{"formula": "Zn4S3Te", "sg": "Cm", "xc": "PET-MAD-S 1.6 (machine-learned potential)", "volume [Å³/atom]": 21.7}